Simulation summary

When Pd8AlTe2 (C2/m) is calculated with r2SCAN meta-GGA, the Re(ε) at 633 nm is -3.3 and the imaginary part of the relative permittivity at 633 nm is 18.